First-principles data

CsK$_2$La$_3$S$_6$ [No. 12] by PBEsol => mean separation ⟨d⟩ between potassium and its 6 closest neighbors 3.322 Å, mean separation ⟨d⟩ between cesium and its 6 closest neighbors 3.367 Å